r2SCAN+rVV10 run on FeIn2Se4 [I-42m, no. 121], Ag incorporated on the Fe sublattice, substituted fraction x = 1/5 finished: density of states within about 0.4 eV of the Fermi level = 0.175 states/eV per atom, spin polarisation near the Fermi level = -75.90 %, net spin moment of the cell = 17 μB, largest spin moment on one atom = 3.532 μB
PBEsol run on La2Pt3AuAl4 [P-4m2, no. 115], neutral interstitial La, periodic cell with 40 atoms finished: density of states within about 0.4 eV of the Fermi level = 0.558 states/eV per atom